{"compound": "tetragonal (P42/nmc) ZrO2 with Nd on 18.8% of the cation sites and compensating vacancies on 4.69% of the O sites", "system": "stress-free, one quasi-random Zr26Nd6O61 cell", "method": "r2SCAN+rVV10", "remark": "the tetragonal cell is distorted, and is tetragonal only on average; nearer to cubic than to tetragonal", "Bader charge of Nd (average) [e]": 2.22, "Bader charge of Zr (average) [e]": 2.68, "Bader charge of O (average) [e]": -1.36}
{"compound": "Nd-substituted m-phase ZrO2 (P21/c) with a Nd cation fraction of 6.25% and a compensating O-vacancy fraction of 1.56%", "system": "cell and ions relaxed to zero stress, single Zr30Nd2O63 SQS cell", "method": "r2SCAN+rVV10", "Bader charge of Nd (average) [e]": 2.20, "Bader charge of Zr (average) [e]": 2.68, "Bader charge of O (average) [e]": -1.34}
{"compound": "neodymium-doped ZrO2 in the polar Pca2_1 phase, Nd on 6.25% of cation sites with compensating V_O on 1.56% of O sites", "system": "(001) layer biaxially strained by +2%, one Zr30Nd2O63 quasirandom cell, no configurational averaging", "method": "r2SCAN+rVV10", "Bader charge of Nd (average) [e]": 2.21, "Bader charge of Zr (average) [e]": 2.69, "Bader charge of O (average) [e]": -1.35}